{"compound": "MnScInSe3", "space_group": "P21/m", "method": "r²SCAN+rVV10", "nearest neighbours (Mn–Se) [Å]": 2.48, "nearest neighbours (Sc–Se) [Å]": 2.65, "nearest neighbours (In–Se) [Å]": 3.07}
{"compound": "Yb3O4Br", "space_group": "Cmcm", "method": "r2SCAN", "sizes of spin moments (with spin-orbit coupling, Yb) [μB]": 0.85, "net spin moment (with spin-orbit coupling) [μB per formula unit]": 2.74}
{"compound": "Ba2ZnSn2", "space_group": "C2/m", "method": "r2SCAN", "bulk modulus [GPa]": 34}
{"compound": "MoRh6Zn", "space_group": "P4/mmm", "method": "r2SCAN", "shear modulus [GPa]": 127, "Young's modulus [GPa]": 326, "Poisson ratio": 0.29, "density [g/cm³]": 11.7, "hydrostatic bulk modulus [GPa]": 256, "universal anisotropy index": 0.46}
{"compound": "Si3CCl8", "space_group": "P-1", "method": "HSE06", "computed band gap [eV]": 5.8}
{"compound": "filled skutterudite PrRu4Sb12", "system": "Mössbauer hyperfine parameters of 121Sb", "method": "r2SCAN", "isomer shift against InSb (Sb) [mm/s]": -0.29, "quadrupole coupling (Sb) [mm/s]": 8.36, "field gradient Vzz (Sb) [×10²¹ V/m²]": -19.1, "field gradient's asymmetry (Sb)": 0.42}
{"compound": "AlB2-type BaGa2", "method": "r2SCAN", "electrons per atom (filled shells, Ba 5p)": 6.0, "band centre from the Fermi level (filled shells, Ba 5p) [eV]": -13.70, "electrons per atom (filled shells, Ga 4s)": 1.2, "band centre from the Fermi level (filled shells, Ga 4s) [eV]": -6.21, "electrons per atom (filled shells, Ga 4p)": 2.6, "band centre from the Fermi level (filled shells, Ga 4p) [eV]": -2.06}
{"compound": "Ca2Al2Se5", "space_group": "P-3m1", "method": "r²SCAN+rVV10", "hole mass (in the ab plane) [m_e]": 0.72}
{"compound": "MgRhCuSn", "space_group": "F-43m", "method": "r2SCAN", "elastic constant (C11) [GPa]": 146, "elastic constant (C12) [GPa]": 120, "elastic constant (C44) [GPa]": 76.0}
{"compound": "Rb6InP3", "space_group": "P1", "method": "r²SCAN+rVV10", "energy above hull [meV/atom]": 0.0, "cohesive energy [eV/atom]": 2.28, "density [g/cm³]": 3.34}
{"compound": "Ti3IrSe6", "space_group": "R-3", "method": "r2SCAN", "electrons per atom (filled shells, Ti 3d)": 2.8, "band centre from the Fermi level (filled shells, Ti 3d) [eV]": -2.78, "electrons per atom (filled shells, Ir 5d)": 7.8, "band centre from the Fermi level (filled shells, Ir 5d) [eV]": -3.38, "electrons per atom (filled shells, Se 4p)": 4.5, "band centre from the Fermi level (filled shells, Se 4p) [eV]": -4.06}
{"compound": "Sc6C2O", "space_group": "Pnnm", "method": "r2SCAN", "magnetisation [T]": 0.17, "spin polarisation at Fermi level [%]": 36}
{"compound": "NiIrF6", "space_group": "P-31c", "method": "r²SCAN+U", "mean spins with what they induce (Ni) [μB]": 2, "mean spins with what they induce (Ir) [μB]": 1}
{"compound": "Ni2In-type MnNiGa", "method": "r2SCAN", "electrons per atom (filled shells, Mn 3d)": 5.6, "band centre from the Fermi level (filled shells, Mn 3d) [eV]": -3.03, "electrons per atom (filled shells, Ni 3d)": 8.9, "band centre from the Fermi level (filled shells, Ni 3d) [eV]": -2.09, "electrons per atom (filled shells, Ga 4s)": 1.3, "band centre from the Fermi level (filled shells, Ga 4s) [eV]": -7.33}
{"compound": "Gd2(CO3)3", "space_group": "I213", "method": "r2SCAN", "net moment [μB/atom]": 1.0}
{"compound": "MgFeScO4", "space_group": "Imma", "method": "r²SCAN+U", "largest spin moment within a sphere [μB]": 3.85}
{"compound": "Cs4Mn3Cl10", "space_group": "I4/mmm", "method": "r²SCAN+U+rVV10", "Neel temperature [K]": 61, "mean field temperature [K]": 110, "Curie Weiss temperature [K]": -134, "magnon bandwidth [meV]": 12, "fastest magnon speed [km/s]": 5.5}
{"compound": "SrPd5Au7", "space_group": "Imm2", "method": "r2SCAN", "states at the Fermi level per eV per atom of its element (Sr 4d)": 0.17, "states at the Fermi level per eV per atom of its element (Pd 4d)": 0.57, "states at the Fermi level per eV per atom of its element (Au 5d)": 0.11}
{"compound": "CsMgCo2Br8", "space_group": "P-1", "method": "HSE06", "sizes of the largest moments within atomic spheres (Co) [μB]": 2.68, "sizes of the largest moments within atomic spheres (Br) [μB]": 0.22}
{"compound": "ScZnAl2", "space_group": "P4/mmm", "method": "r2SCAN", "resistivity times mean free path along worst axis [×10⁻¹⁶ Ω m²]": 14.4}
{"compound": "Sm3InS6", "space_group": "Pnnm", "method": "r²SCAN shifted to the HSE06 gap", "remark": "4f levels left out", "computed onset above band gap [eV]": 0.58, "onset of direct absorption at 10 per μm [eV]": 3.31, "direct absorption at 589 nm [per μm]": 0.39, "efficiency of an ideal solar cell 0.5 μm thick by direct absorption [%]": 14.3}
{"compound": "Y4ZnN3", "space_group": "P63/mmc", "method": "r2SCAN", "states at the Fermi level [per eV per atom]": 0.28}
{"compound": "MgInRhO4", "space_group": "P4122", "method": "r2SCAN", "field gradient Vzz (Mg) [×10²¹ V/m²]": -0.50, "field gradient's asymmetry (Mg)": 0.42, "quadrupole coupling size (Mg) [MHz]": 2.40, "highest NQR line (Mg) [MHz]": 0.697, "field gradient Vzz (In) [×10²¹ V/m²]": -3.67, "field gradient's asymmetry (In)": 0.73}
{"compound": "EuAg2GeSe4", "space_group": "I222", "method": "r²SCAN+rVV10", "mean Bader charge (Ag) [e]": 0.29, "mean Bader charge (Eu) [e]": 1.52, "mean Bader charge (Ge) [e]": 1.02, "mean Bader charge (Se) [e]": -0.78}
{"compound": "Ba3YSb2O9", "space_group": "P-3m1", "method": "r2SCAN", "bulk modulus [GPa]": 138}
{"compound": "Y4SiSe2", "space_group": "Cmcm", "method": "r²SCAN+rVV10", "nearest neighbours (Y–Se) [Å]": 2.77, "nearest neighbours (Y–Si) [Å]": 2.84}
{"compound": "BaCuGe", "space_group": "P213", "method": "r2SCAN", "electrons per atom (filled shells, Ge 4p)": 3.8, "band centre from the Fermi level (filled shells, Ge 4p) [eV]": -2.16}
{"compound": "DyCoO3", "space_group": "Pnma", "method": "r²SCAN+U", "electron mass (along c) [m_e]": 0.94, "electron mass (along a) [m_e]": 0.95, "electron mass (along b) [m_e]": 9.8}
{"compound": "YbPtSn", "space_group": "P-62m", "method": "r2SCAN", "nearest neighbours (Pt–Sn) [Å]": 2.79, "nearest neighbours (Yb–Pt) [Å]": 3.03}
{"compound": "Sr2Ca2Sb2S", "space_group": "I4/mmm", "method": "r²SCAN+rVV10", "hole mass (in the ab plane) [m_e]": 1.3, "hole mass (along c) [m_e]": 0.23}
{"compound": "C12H15FN2O4", "space_group": "C2", "method": "r²SCAN+rVV10", "distance to the next valence band [eV]": 0.00}
{"compound": "K2WO2F4", "space_group": "C2/m", "method": "r2SCAN", "mean Bader charge (K) [e]": 0.90, "mean Bader charge (W) [e]": 3.24, "mean Bader charge (O) [e]": -1.11, "mean Bader charge (F) [e]": -0.71}